Compound & Space group & Method & Result \\
\hline
orthorhombic RbLiUSe3 (rubidium lithium uranium selenide) & Cmcm & r2SCAN+rVV10 & 4p-projected electron count per Rb site in the occupied bands 6.0; barycentre of the filled part of the Rb 4p band referenced to the valence band edge E_v -10.93 eV; 6d-projected electron count per U site in the occupied bands 2.4; 5f-projected electron count per U site in the occupied bands 2.9; barycentre of the filled part of the U 5f band referenced to the valence band edge E_v -0.66 eV; 4p-projected electron count per Se site in the occupied bands 4.7 \\
ScPt2Au & P4/mmm & r2SCAN meta-GGA & bulk resistivity times mean free path along the axis where the product is largest 62.9 ×10⁻¹⁶ Ω m² \\
monoclinic Pt5Bi2 intermetallic & C2/c & r2SCAN meta-GGA & bulk resistivity times mean free path along the axis where the product is largest 22.4 ×10⁻¹⁶ Ω m² \\
rhombohedral BiFeO3 (bismuth ferrite) & R-3c & r2SCAN+U & formation energy -1.47 eV per atom \\
LiMg2MnO4 & I-4m2 & r2SCAN meta-GGA & mean combined spin moment of each Mn atom and the polarization it induces 3.99 μ_B \\
monoclinic LiBa2Fe2N3 (lithium barium iron nitride) & C2/c & r2SCAN meta-GGA & band gap pressure coefficient -11.9 meV/GPa; calculated band-gap deformation potential dE_g/d ln V 0.81 eV; calculated direct band gap deformation potential ∂E_g,dir/∂ln V 0.79 eV; volume dependence of the magnetic moment, ∂ln m/∂ln V 0.66; hydrostatic bulk modulus 68.1 GPa \\
hexagonal CaRh6Sn3Si (calcium rhodium tin silicide) & P-6m2 & r2SCAN meta-GGA & Im ε_inter at ħω = 0.5 eV 58; Im ε_inter at ħω = 0.75 eV 45; Im ε_inter at ħω = 1 eV 33; Im ε_inter at ħω = 1.25 eV 30; Im ε_inter at ħω = 1.5 eV 24; Im ε_inter at ħω = 2 eV 18 \\
AlCl5 & Cm & r2SCAN+rVV10 & distance between nearest chlorine atoms 2.00 Å; first-neighbor distance r(Al–Cl) 2.12 Å \\
tetragonal CaAg2P4O12 & P4/nbm & r2SCAN meta-GGA & formation energy -2.19 eV per atom \\
monoclinic Tl2LaCeSe4 (thallium lanthanum cerium selenide) & P2/m & r2SCAN+rVV10 & Ce atomic magnetic moment μ(Ce) 1.01 μ_B \\
orthorhombic VNiIr6 intermetallic & Fmmm & r2SCAN meta-GGA & bulk resistivity times mean free path along the axis where the product is largest 8.78 ×10⁻¹⁶ Ω m² \\
Zr3CSbN & P-3m1 & r2SCAN meta-GGA & shear modulus G 59.7 GPa; elastic modulus 160 GPa; transverse contraction ratio 0.34; crystal density 7.34 g/cm^3; hydrostatic bulk modulus 165 GPa; universal anisotropy 1.1 \\